Computed values

Nb2Ni (space group I4/mcm, No. 140); rVV10; near-Fermi-level density of states (DOS, window half-width ≈ 0.2 eV): 1.229 states/eV per atom
ordered Sn0.25Ge0.75S0.5Se0.5 (space group R3m, No. 160); PET-OMat-S (machine-learned potential); K0: 34 GPa
TaCrSiC3 (space group P3m1, No. 156); GGA-PBEsol; isotropic aggregate VS: 3.246 km/s; elastic Debye temperature θD: 480.0 K
Ba2Sc2P2C (space group I4/mmm, No. 139); SevenNet-l3i5 (machine-learned potential) (remark: doubtful: it relaxed to a cell whose proportions differ from the given one's by over 8%; without LO-TO splitting); highest optical phonon frequency at Γ: 529 cm⁻¹
Cs2NaScH6 (space group Fm-3m, No. 225); MS-PBEl; me*: 1.02 mₑ
AlB3N3P (space group R3m, No. 160); GFN1-xTB (tight binding); mean atomic volume: 9 Å³ per atom
HfV2In4 (space group I4/mmm, No. 139); GGA-PBEsol; near-Fermi-level density of states (DOS, window half-width ≈ 0.2 eV): 0.487 states/eV per atom
VAu (space group P4/mmm, No. 123); RPA@r2SCAN; E_f: 0.0 eV atom⁻¹